DFT results

Sc<sub>6</sub>YLa in P-6m2
functional: r2SCAN
lanthanum 5d occupation number per atom: 3.0
band center ε_5d − E<sub>F</sub> of occupied La states: -1.19 eV
lanthanum 4f occupation number per atom: 0.1
band center ε_4f − E<sub>F</sub> of occupied La states: -0.51 eV
yttrium 4d occupation number per atom: 2.3
band center ε_4d − E<sub>F</sub> of occupied Y states: -1.01 eV

ordered Ag<sub>2</sub>Ga<sub>0.5</sub>Al<sub>0.5</sub> in P-1
functional: r2SCAN
silver 4d occupation number per atom: 9.8
band center ε_4d − E<sub>F</sub> of occupied Ag states: -5.35 eV
gallium 4s occupation number per atom: 1.3
band center ε_4s − E<sub>F</sub> of occupied Ga states: -6.45 eV
gallium 4p occupation number per atom: 2.5
band center ε_4p − E<sub>F</sub> of occupied Ga states: -3.72 eV

Fe<sub>2</sub>HfCeH<sub>6</sub> in R-3m
functional: r2SCAN
cerium 5d occupation number per atom: 2.0
normalized first moment of the occupied Ce 5d projected density of states about the VBM: -3.86 eV
cerium 4f occupation number per atom: 1.2
normalized first moment of the occupied Ce 4f projected density of states about the VBM: -0.29 eV
hafnium 5d occupation number per atom: 3.1
normalized first moment of the occupied Hf 5d projected density of states about the VBM: -2.97 eV

Ba2Sr2Ca3 in P-1
functional: r2SCAN
barium 5p occupation number per atom: 6.0
band center ε_5p − E<sub>F</sub> of occupied Ba states: -14.48 eV